First-principles data

Calculations on GaTbO3 (Pnma) with r2SCAN yield a ΔH_f of -3.02 eV per atom.